First-principles data

With r²SCAN, we obtain for the (210) surface of MgPtIn (space group Pnma) a γ_surf of 0.9 J m⁻².

Calculations on the (01-18) surface of Zr4C3N (space group R-3m) with GGA-PBEsol yield a γ_surf of 1.7 J m⁻².

Calculations on Al1 Bi2 Br1 S4 (2 0 -1) (space group C2/m, no. 12) with r2SCAN+D4 yield a γ_surf of 0.4 J m⁻².

With r²SCAN, we obtain for C7 Fe1 Si4 V20 (1 1 1) (space group Cmm2, no. 35) a γ_surf of 2.9 J m⁻².

Calculations on the (10-1) surface of Ba2GaGeP (space group P21/m) with r²SCAN yield a γ_surf of 0.4 J m⁻².

With r2SCAN+rVV10, we obtain for Ge1 Li1 Sb1 Te3 (2 1 0) (space group P1, no. 1) a γ_surf of 0.4 J m⁻².

Calculations on the (001) surface of Y4Te3S2 (space group C2/m) with r²SCAN yield a γ_surf of 0.5 J m⁻².

With r2SCAN+rVV10, we obtain for Rh1 Sb1 Te1 (2 1 0) (space group P213, no. 198) a γ_surf of 1.4 J m⁻².

Calculations on Al1 C2 V3 (0001) (space group P63/mmc, no. 194) with r²SCAN yield a γ_surf of 2.4 J m⁻².

Calculations on Hg1 Mg2 S3 (1 0 0) (space group Fdd2, no. 43) with r²SCAN yield a γ_surf of 0.5 J m⁻².

Calculations on the (10-13) surface of Mn2Ru3Ga4 (space group P-3m1) with r²SCAN yield a γ_surf of 1.4 J m⁻².

Calculations on Ca1 La4 N4 (3 1 0) (space group I4/m, no. 87) with GGA-PBEsol yield a γ_surf of 0.6 J m⁻².

With r²SCAN, we obtain for Al2 B2 Mn3 (0 1 0) (space group Cmmm, no. 65) a γ_surf of 1.8 J m⁻².

Calculations on B1 Co6 Sn2 (1 1 0) (space group Fm-3m, no. 225) with r²SCAN yield a γ_surf of 1.7 J m⁻².

Calculations on the (10-12) surface of Ti3NbIn2N2 (space group P3m1) with DFT-LDA yield a γ_surf of 2.1 J m⁻².

Calculations on the (101) surface of Hf2Nb2C3 (space group C2/m) with GGA-PBEsol yield a γ_surf of 2.4 J m⁻².